Within r2SCAN, a Ga atom (neighbours O at 1.83, 1.87, 1.90 and 2.07 Å; nearest metal Zn at 2.88 Å; 1.73 Å from the defect) at an O vacancy (charge +1; the missing O was bonded to 1 In, 1 Ga and 1 Zn; nearest metals Ga at 1.7 Å, Zn at 1.9 Å, In at 2.1 Å, Zn at 3.3 Å and In at 3.4 Å) in a-InGaZnO (In:Ga:Zn = 2:1:2) (remark: not checked against measurements; a learned potential made the glass; this method's Ga and In couplings were 30 to 70% too small in two measured radicals; the isotropic part lacks core polarization; this form is never the stable one in HSE06) is found to have a Ga-69 isotropic HFCC of 610 MHz, a smallest-magnitude ⁶⁹Ga A-tensor principal value of 580 MHz, a principal ⁶⁹Ga hyperfine coupling constant of intermediate magnitude of 582 MHz and a principal ⁶⁹Ga hyperfine coupling constant of largest magnitude of 667 MHz. A Ga atom (neighbours O at 1.79, 1.79 and 1.83 Å; nearest metal Ga at 2.73 Å; 1.98 Å from the defect) at an O vacancy holding one H (charge 0; as H on metal; the missing O was bonded to 2 Ga and 1 Zn; nearest metals Ga at 1.8 Å, Ga at 2.0 Å, Zn at 2.4 Å, Ga at 3.1 Å and Ga at 3.1 Å) in amorphous Ga-Zn-O with Ga:Zn = 5:1 was studied in r2SCAN (remark: not checked against measurements; a learned potential made the glass; this method's Ga and In couplings were 30 to 70% too small in two measured radicals; the isotropic part lacks core polarization; this form is never the stable one in HSE06), where its Ga-69 isotropic HFCC equals 515 MHz, its smallest-magnitude ⁶⁹Ga A-tensor principal value equals 456 MHz, its principal ⁶⁹Ga hyperfine coupling constant of intermediate magnitude equals 459 MHz and its principal ⁶⁹Ga hyperfine coupling constant of largest magnitude equals 630 MHz. A Ga atom (neighbours O at 1.81, 1.83, 1.85 and 1.86 Å; nearest metal Ga at 3.02 Å; 4.39 Å from the defect) at an O vacancy (charge +1; the missing O was bonded to 3 Ga; nearest metals Ga at 1.7 Å, Ga at 2.0 Å, Ga at 2.3 Å, Ga at 3.1 Å and Ga at 3.6 Å) in amorphous Ga2O3 was studied in r2SCAN (remark: not checked against measurements; a learned potential made the glass; this method's Ga and In couplings were 30 to 70% too small in two measured radicals; the isotropic part lacks core polarization; this form is never the stable one in HSE06), where its Ga-69 isotropic HFCC equals 62.2 MHz, its smallest-magnitude ⁶⁹Ga A-tensor principal value equals 59.0 MHz, its principal ⁶⁹Ga hyperfine coupling constant of intermediate magnitude equals 59.9 MHz and its principal ⁶⁹Ga hyperfine coupling constant of largest magnitude equals 67.9 MHz. A Ga atom (neighbours O at 1.82, 1.82 and 1.87 Å; nearest metal In at 3.20 Å; 1.78 Å from the defect) with the most spin in its sphere at an O vacancy (charge +1; the missing O was bonded to 1 In and 2 Ga; nearest metals Ga at 1.8 Å, Ga at 2.1 Å, In at 2.6 Å, Ga at 3.3 Å and Zn at 3.6 Å) in a-InGaZnO (In:Ga:Zn = 3:2:1) was studied in LAK on r2SCAN geometries (remark: not checked against measurements; a learned potential made the glass; it may ionize in a larger cell; the isotropic part lacks core polarization; this form is never the stable one in HSE06), where its Ga-69 isotropic HFCC equals 1699 MHz, its smallest-magnitude ⁶⁹Ga A-tensor principal value equals 1635 MHz, its principal ⁶⁹Ga hyperfine coupling constant of intermediate magnitude equals 1636 MHz and its principal ⁶⁹Ga hyperfine coupling constant of largest magnitude equals 1826 MHz. A Ga atom (neighbours O at 1.86, 1.89 and 1.90 Å; nearest metal Ga at 2.65 Å; 1.73 Å from the defect) at an O vacancy holding one H (charge 0; as H on metal; the missing O was bonded to 1 In, 2 Ga and 1 Zn; nearest metals Ga at 1.7 Å, Ga at 1.9 Å, Zn at 1.9 Å, In at 2.6 Å and Ga at 3.2 Å) in a-InGaZnO (In:Ga:Zn = 1:3:6) was studied in LAK on r2SCAN geometries (remark: not checked against measurements; a learned potential made the glass; the isotropic part lacks core polarization; this form is never the stable one in HSE06), where its Ga-69 isotropic HFCC equals 1329 MHz, its smallest-magnitude ⁶⁹Ga A-tensor principal value equals 1275 MHz, its principal ⁶⁹Ga hyperfine coupling constant of intermediate magnitude equals 1278 MHz and its principal ⁶⁹Ga hyperfine coupling constant of largest magnitude equals 1434 MHz. A Ga atom (neighbours O at 1.82, 1.82 and 1.83 Å; nearest metal Zn at 2.84 Å; 1.92 Å from the defect) with the most spin in its sphere at an O vacancy (charge +1; the missing O was bonded to 2 Ga and 1 Zn; nearest metals Ga at 1.8 Å, Ga at 1.9 Å, Zn at 2.7 Å, Ga at 3.5 Å and Zn at 3.6 Å) in amorphous In-Ga-Zn oxide (In:Ga:Zn = 1:3:2) was studied in LAK on r2SCAN geometries (remark: not checked against measurements; a learned potential made the glass; the isotropic part lacks core polarization; this form is never the stable one in HSE06), where its Ga-69 isotropic HFCC equals 943 MHz, its smallest-magnitude ⁶⁹Ga A-tensor principal value equals 884 MHz, its principal ⁶⁹Ga hyperfine coupling constant of intermediate magnitude equals 890 MHz and its principal ⁶⁹Ga hyperfine coupling constant of largest magnitude equals 1056 MHz. Within HSE06 on r2SCAN geometries, a Ga atom (neighbours O at 1.78, 1.84 and 1.87 Å; nearest metal Zn at 2.71 Å; 1.93 Å from the defect) with the most spin in its sphere at an O vacancy holding two H (charge +1; as H2; the missing O was bonded to 2 Ga and 2 Zn; nearest metals Ga at 1.9 Å, Zn at 2.4 Å, Zn at 3.0 Å, Zn at 3.0 Å and Ga at 3.1 Å) in amorphous Ga-Zn-O with Ga:Zn = 1:1 (remark: not checked against measurements; a learned potential made the glass; this method's Ga and In couplings were 30 to 70% too small in two measured radicals; the isotropic part lacks core polarization; this form is never the stable one in HSE06) is found to have a Ga-69 isotropic HFCC of 1388 MHz, a smallest-magnitude ⁶⁹Ga A-tensor principal value of 1326 MHz, a principal ⁶⁹Ga hyperfine coupling constant of intermediate magnitude of 1332 MHz and a principal ⁶⁹Ga hyperfine coupling constant of largest magnitude of 1505 MHz. A Ga atom (neighbours O at 1.86, 1.89, 1.89, 1.98 and 2.18 Å; nearest metal Zn at 2.91 Å; 4.01 Å from the defect) at interstitial H (charge 0; as H on metal; nearest metals Zn at 1.7 Å, Ga at 2.4 Å, In at 2.7 Å, Zn at 2.8 Å and Ga at 2.9 Å) in InGaZnO4 (amorphous) was studied in HSE06 on r2SCAN geometries (remark: a learned potential made the glass; the structure isn't a minimum in HSE06; this method's Ga and In couplings were 30 to 70% too small in two measured radicals; the isotropic part lacks core polarization; this form is never the stable one in HSE06), where its Ga-69 isotropic HFCC equals -27.0 MHz, its smallest-magnitude ⁶⁹Ga A-tensor principal value equals -24.2 MHz, its principal ⁶⁹Ga hyperfine coupling constant of intermediate magnitude equals -28.2 MHz and its principal ⁶⁹Ga hyperfine coupling constant of largest magnitude equals -28.6 MHz.